triclinic Ga7P3As2Sb2 (No. 1) | HSE06 | calculated largest eigenvalue gap in the neighborhood of the Fermi level 1.296 eV | calculated E_gap (HOMO-LUMO) 1.296 eV